DFT results

At the DFT-PBEsol level, the 8-formula-unit SrZrO$_3$ perovskite supercell with 1 C substituted for Zr (stress-free, space group P1, pseudocubic axes a ≤ b ≤ c) (remark: not checked against measurements; includes local shifts around the defects) shows a mean polar displacement of Zr along a of 0.028 Å, a mean polar displacement of Zr along b of 0.035 Å, a mean polar displacement of Zr along c of 0.054 Å and an ionic polarization from formal charges of 23.5 μC/cm².